First-principles data

With r2SCAN meta-GGA, we obtain for a nitrogen dopant on an oxygen site complexed with the yttrium vacancy in cubic yttrium sesquioxide (charge 0, C1 symmetry) a N–O bond length at the defect of 1.261 Å and a total spin magnetic moment of 2 μB.
Calculations on a nitrogen dopant on an oxygen site complexed with the oxygen vacancy in ferroelectric orthorhombic hafnium(IV) oxide (charge +3, at a 3-fold site of O, C1 symmetry) with RPBE at r2SCAN's lattice yield a N–O bond length at the defect of 1.530 Å.